Computed values

A pair made of C-site O and Si-site Mg (O_C–Mg_Si) in 4H-SiC (4H polytype, charge 0, on the Si site with 4 C at 1.88 to 1.89 Å and the C site with 4 Si at 1.88 to 1.90 Å, atom: C with 3 Si at 1.80 to 1.82 Å and 1 Mg at 2.06 Å, 2.1 Å from the defect) was studied in r2SCAN meta-GGA, where its C Bader charge q (ground state) equals -2.76 e and its change in C Bader charge relative to the perfect crystal equals -0.03 e.
Within r2SCAN meta-GGA, polar orthorhombic (Pca21) ZrO2 with La on 6.25% of the cation sites and Ta on 6.25% of the cation sites (film constrained in plane to the (001) net of the polar phase, biaxially strained by 0%, own lowest-energy orientation, alloy modeled by one Zr28La2Ta2O64 SQS) (remark: not checked against measurements) is found to have a shortest pseudocubic lattice parameter of 5.108 angstrom, an intermediate-length cell edge in the pseudocubic setting of 5.131 angstrom and a longest pseudocubic lattice parameter of 5.309 angstrom.
Within ωB97M-V/SMD//B3LYP-D4 with no outer waters, aqueous [Pt(NO3)2(H2O)2] (square planar, singlet, ligand bound by 2 O; ligand, in any protonation state: nitrate) is found to have a HOMO energy level (E_HOMO) of -10.045 eV, an energy of the lowest unoccupied molecular orbital (which may be diffuse) of 0.257 eV, an implicit solvation energy of -94.3 kJ mol⁻¹ and a dipole moment of 13.50 D.
Ru in Fm-3m (under a constant hydrostatic pressure of 8 GPa, in tension along [100], other stresses relaxed, stress and strain counted from the hydrostatic state) was studied in r2SCAN meta-GGA (remark: past the first instability in r2SCAN), where its strain enthalpy at 10% tensile strain equals 138.5 meV atom⁻¹, its strain enthalpy at 12.5% tensile strain equals 211.2 meV atom⁻¹, its strain enthalpy at 15% tensile strain equals 295.3 meV atom⁻¹, its strain enthalpy at 17.5% tensile strain equals 387.8 meV atom⁻¹, its strain enthalpy at 20% tensile strain equals 485.8 meV atom⁻¹ and its strain enthalpy at 22.5% tensile strain equals 586.4 meV atom⁻¹.